Simulation summary

the reaction W(CO)6(g) + 2 (CH3)2NNH2(g) → W(s) + 3 CH3NCH2(g) + 3 CO2(g) + HCN(g) was studied in rev-vdW-DF2 (remark: this method missed its lab check, putting depositions too far uphill), where its electronic reaction energy equals 0.15 eV, its reaction free energy with each gas at 1 bar (200 °C) equals -2.78 eV, its reaction free energy with each gas at 1 bar (300 °C) equals -3.33 eV and its reaction free energy with each gas at 1 bar (400 °C) equals -3.87 eV.

cyclo[CH2CH2CH2CHCH]* + * → cyclo[CH2CH2CHCHCH]* + H* over Rh(100) was studied in harmonic transition-state theory on rev-vdW-DF2 (remark: this method missed its lab check on barriers), where its log10 of the forward rate constant in s⁻¹ (200 °C) equals 11.2, its log10 of the forward rate constant in s⁻¹ (300 °C) equals 11.6, its log10 of the forward rate constant in s⁻¹ (400 °C) equals 11.8, its log10 of the backward rate constant in s⁻¹ (300 °C, per site at unit coverages) equals 7.0 and its log10 of the reaction probability per collision from the gas (300 °C) equals 0.0.

An In atom (bonded to 5 O; 2.79 Å from the defect) at an O vacancy holding two H (charge +2; as one H on metal and a hydroxyl; the missing O was bonded to 3 In; nearest metals In at 2.1 Å, In at 2.1 Å, In at 2.2 Å, In at 3.0 Å and In at 3.5 Å) in amorphous InGaZnO_x (In/Ga/Zn molar ratio 4/1/1) was studied in HSE06 on r2SCAN geometries (remark: such values missed their lab check, which had only other elements; a learned potential made the glass; the structure isn't a minimum in HSE06), where its quadrupole coupling C_Q of ¹¹⁵In equals 121 MHz.

TiCl4(ads) on Al3Ti(110) (Al-term., 7.1 CH3/nm² preadsorbed) (1.4 nm² cell) was studied in optB88-vdW//rev-vdW-DF2 (remark: the same calculation in rev-vdW-DF2 missed its lab check on clean surfaces; the layer has a lower arrangement that the search missed; the layer is metastable; it binds differently on the clean surface), where its change in adsorption energy from the clean surface (positive if weaker) equals 1.89 eV.

Within CCSD(T)//ωB97X-D3(BJ), the gas-phase reaction Ta(CH3)2(OH)Cl2 + H2O → Ta(CH3)(OH)2Cl2 + CH4 (remark: the same calculation in ωB97M-V missed its lab check on activation energies; its basis overbinds saddles with such heavy atoms, so the barrier is probably too low) is found to have an activation enthalpy at 298 K (from separated reactants, singlet path) of 30.9 kJ/mol.

the reaction Si2H6* → SiH3SiH2* + H* on Si-terminated PtSi(011) (axes b < a < c) precovered with 3.8 CH2CHCH2 per nm² (1.58 nm² cell) was studied in RPBE//rev-vdW-DF2 (remark: the saddle has no imaginary mode on a rigid slab; the barrier may be too low, as DFT didn't follow the whole path), where its reverse activation barrier from the separately adsorbed products equals 1.83 eV and its energy of the transition state relative to the gas-phase reactant equals 1.43 eV.

Mg on Hf's site next to Ti on Hf's site in monoclinic HfO2 (space group P21/c) (charge -2) was studied in r2SCAN meta-GGA, where its Bader charge of O (one atom 3.0 Å from the defect's centre) equals -1.33 e, its Bader charge of O (one atom 3.2 Å from the defect's centre) equals -1.33 e, its Bader charge of O (one atom 3.6 Å from the defect's centre) equals -1.33 e, its Bader charge of O (one atom 3.9 Å from the defect's centre) equals -1.35 e and its Bader charge of O (mean over 2 atoms 4.1 Å from the defect's centre) equals -1.36 e.

Within rev-vdW-DF2, chd* → cyclo[CH2CHCHCHCHCH]* + H* on Mo(110) with 5.3 I nm⁻² preadsorbed (1.12 nm² cell, chd: 1,3-cyclohexadiene) (remark: this method missed its lab check on clean surfaces' barriers; the layer rearranges into a higher form than its reference, and a lower one may exist; any barrier to entering the layer is left out) is found to have an energy of the transition state relative to the gas-phase reactant of -0.28 eV.

Within harmonic transition-state theory on r2SCAN+rVV10//rev-vdW-DF2, the elementary step HI* → H* + I* on F/Ru(0001) (F precoverage 11.8 nm⁻²) (1.02 nm² cell) (remark: the same calculation in rev-vdW-DF2 missed its lab check on clean surfaces' barriers; any barrier to entering the layer is left out) is found to have a log10 of the reaction probability per collision from the gas (300 °C, if the layer doesn't block it) of -1.2.

Within LC-ωPBE-D3(BJ)/SMD//B3LYP-D4, the aqueous cleavage of the Ge-O bond of GeH2(GeH3)-OH (a cluster model of germanium) by OH⁻ (3 further explicit waters, etchant at 1 mol/L, associative path) (remark: this method missed its lab check) is found to have a Gibbs energy barrier at 25 °C (largest rise from the reactants or any minimum reached first) of 45.2 kJ/mol and a log10 of the Eyring rate per bond in s⁻¹ (25 °C, 1 mol/L of etchant) of 4.9.

Within r2SCAN ΔSCF, the nearest metal to an H on metal at an O vacancy holding one H (charge -1; with two electrons trapped on metals) in amorphous InGaZnO_x (In/Ga/Zn molar ratio 3/2/1) (remark: not checked against measurements; a learned potential made the glass; without the cell's charged background, about 0.2 eV higher per unit of positive charge; most sites may ionize in a larger cell; some sites include a lasting rearrangement of the glass; most sites are probably less stable than at charge +1) is found to have a core-level In 3d binding-energy shift (relative to its element's mean in the defect-free film, lowest of 12 sites where that is In) of -0.37 eV, a core-level In 3d binding-energy shift (relative to its element's mean in the defect-free film, highest of 12 sites where that is In) of 0.55 eV, a core-level In 3d binding-energy shift (relative to its element's mean in the defect-free film, mean over the 9 sites where it's bonded to 4 O and 1 H) of -0.07 eV, a core-level In 3d binding-energy shift (relative to its element's mean in the defect-free film, mean over the 3 sites where it's bonded to 5 O and 1 H) of -0.28 eV, a core-level Zn 2p binding-energy shift (relative to its element's mean in the defect-free film, mean over 4 sites where that is Zn) of -0.01 eV and a core-level Zn 2p binding-energy shift (relative to its element's mean in the defect-free film, lowest of 4 sites where that is Zn) of -0.39 eV.

atomic I adsorbed on Al-terminated θ-CuAl2(001) precovered with 15.7 Al per nm² (1.46 nm² cell) was studied in optB88-vdW//rev-vdW-DF2 (remark: the same calculation in rev-vdW-DF2 missed its lab check on clean surfaces), where its adsorption energy (negative if bound) equals -2.83 eV and its change in adsorption energy from the clean surface (positive if weaker) equals 0.00 eV.

The reaction O-H* + SiCl4 → O-SiCl3* + HCl (first ligand exchange) on hydroxylated β-Ga2O3(010), with 5.8 terminal OH and 5.8 bridging OH per nm² (1.37 nm² cell) was studied in transition-state theory on rev-vdW-DF2//r2SCAN+rVV10 (remark: r2SCAN+rVV10 missed its lab check on barriers; a higher saddle may lie on the way), where its log10 of the rate of crossing the barrier in s⁻¹ (from the gas at 1 Torr, per free site, 100 °C) equals 3.4, its log10 of the rate of crossing the barrier in s⁻¹ (from the gas at 1 Torr, per free site, 200 °C) equals 2.8, its log10 of the rate of crossing the barrier in s⁻¹ (from the gas at 1 Torr, per free site, 300 °C) equals 2.5 and its log10 of the rate of crossing the barrier in s⁻¹ (from the gas at 1 Torr, per free site, 400 °C) equals 2.3.

Within PBE0-D3(BJ) on a saddle from the learned potential OrbMol-v2, the gas-phase oxidative addition NbHCp2 + SiH4 → NbH2(SiH3)Cp2 (remark: not checked against measurements; DFT didn't confirm this saddle) is found to have a transition-state electronic energy relative to the separated reactants (triplet path, step 1 of 2) of 90.8 kJ/mol and a transition-state electronic energy relative to the separated reactants (triplet path, step 2 of 2) of 105.7 kJ/mol.

single-layer SnSe2 stacked on polar single-layer In2Te3 with the α-In2Se3 structure (2×2 on √3×√3 cells, rotated by 30°, the polar layer strained to fit, the polar layer's dipole towards SnSe2, which lies on its fourfold side) was studied in optB86b-vdW (remark: not checked against measurements; rough, as the gap is nearly or fully closed; sensitive to the choice of valence shells), where its interlayer binding energy equals 16.15 meV/Å² and its interlayer spacing between the facing atomic planes equals 3.430 Å.

A freestanding nanowire (growth direction [110], diameter 0.8 nm) of OsAl (space group No. 221) (16 atoms per repeat, as Al8Os8, 300 K, current along the wire) was studied in RPBE on rescaled r2SCAN geometries (remark: not checked against measurements; partly reconstructed from the ideal cut; functionals differ widely on its moments; its moments gain little, and may vanish with more k-points), where its ballistic conductance (Fermi level shifted by -0.2 eV) equals 5.05 G₀, its ballistic conductance (Fermi level shifted by -0.1 eV) equals 4.94 G₀, its ballistic conductance (Fermi level shifted by +0.1 eV) equals 4.88 G₀ and its ballistic conductance (Fermi level shifted by +0.2 eV) equals 3.67 G₀.

An O atom (bonded to 2 In and 2 Zn; 3.15 Å from the defect) at an O vacancy with one H 2.1 Å away (charge -1; as H on metal; the missing O was bonded to 3 In and 1 Zn; the metals nearest to the vacant site are Zn at 1.7 Å, In at 1.7 Å, In at 2.1 Å, In at 2.6 Å and Zn at 3.6 Å) in amorphous InGaZnO_x (In/Ga/Zn molar ratio 2/1/2) was studied in LAK on r2SCAN geometries (remark: such values missed their lab check; a learned potential made the glass; it may ionize in a larger cell; metals trap two of the electrons, and in HSE06 such forms are almost never as stable as charge +1), where its quadrupole coupling C_Q of ¹⁷O equals -2.08 MHz.

Within ωB97X-D3(BJ), the gas-phase reaction ReF6 + N2H4 → Re(NH2NH)F5 + HF is found to have an activation entropy at 298 K and 1 bar (from separated reactants, doublet path) of -188.9 J/(mol K) and a zero-point contribution to the activation enthalpy (from separated reactants, doublet path) of 3.5 kJ/mol.

Within r2SCAN ΔSCF on r2SCAN+rVV10 geometries, a C atom (in C2H3O2; bonded to 3 H and C) of the adsorbed product of the step OH* + AcOH → OAc* + H2O on La2O3(0001) (hexagonal, hydroxylated, 10.0 OH/nm²) (coverage 0.83 per nm²) (remark: not checked against measurements; one of several forms of this termination; the surface is metastable, as it has a lower form; the product may have lower forms; a little less sure, as it converged slowly) is found to have a core-level C 1s binding-energy shift (relative to C bonded to 3 H and C in gaseous AcOH) of -1.82 eV and a final-state (screening) part of the C 1s shift (relative to C bonded to 3 H and C in gaseous AcOH) of -1.22 eV.

Within r2SCAN meta-GGA, an O atom (bonded to 1 In and 3 Zn; 3.93 Å from the defect) at an O vacancy (charge +2; the missing O was bonded to 4 Zn; nearest metals Zn at 1.9 Å, Zn at 2.1 Å, Zn at 2.4 Å, Zn at 2.9 Å and Zn at 2.9 Å) in amorphous In-Zn oxide (In:Zn = 1:3) (remark: not checked against measurements; a learned potential made the glass; without the cell's charged background, about 0.2 eV higher per unit of positive charge; with the core hole its sign may differ) is found to have an initial-state O 1s binding-energy shift (relative to its element's mean in the defect-free film) of -0.08 eV and an initial-state O 1s binding-energy shift (relative to the same atom without the defect) of 0.18 eV.

Within TASK, missing O atom near the interface of amorphous HfO2 with amorphous Al2O3 (3.0 Å into the amorphous HfO2 from interface 1, at a site bonded to 3 Hf) (remark: one site in one model; shallow levels aren't counted; a lower structure may be missing) is found to have a stable charge with the Fermi level at the VBM of amorphous HfO2 of 2 e and a stable charge with the Fermi level at the CBM of amorphous HfO2 of 0.00 e.

The Se(P)–V(P) complex in zinc-blende InP (charge +1, spin 1/2, about C1 symmetry, nucleus: P with 4 In at 2.54 to 2.57 Å, 6.46 Å from the atom with the most spin) was studied in PBEsol on HSE06 geometries (remark: this charge is never the stable one; the isotropic part lacks core polarization; in a test radical the isotropic part was over 25% off the all-electron value), where its isotropic ³¹P hyperfine coupling a equals 134 MHz and its axial ³¹P hyperfine coupling b (A∥ = a + 2b) equals 16.0 MHz.

rock salt AlN with Be on 16.7% of the cation sites and Sn on 16.7% of the cation sites (stress-free, one quasi-random Al32Be8Sn8N48 cell) was studied in HSE06 on r2SCAN+rVV10 geometries (remark: not checked against measurements), where its highest filled level relative to the wurtzite phase's (aligned at the anions) equals 0.06 eV and its lowest empty level relative to the wurtzite phase's (aligned at the anions) equals 1.03 eV.

Within HSE06 hybrid DFT, the Pt(Si)–S(Si) complex in diamond cubic Si (space group No. 227) (charge +1, spin 1/2, about C1 symmetry, nucleus: Si with 4 Si at 2.35 to 2.37 Å, 5.92 Å from the atom with the most spin) (remark: the isotropic part lacks core polarization) is found to have an isotropic ²⁹Si hyperfine coupling a of -22.5 MHz and an axial ²⁹Si hyperfine coupling b (A∥ = a + 2b) of -3.75 MHz.